Simulation summary

ordered Sn0.25Si0.25Ge0.5 (space group P-4m2) by DFT-PBEsol => formation energy per atom 0.1 eV atom⁻¹
VCd7Ge (space group Cmmm) by DFT-PBE => formation energy per atom 0.2 eV atom⁻¹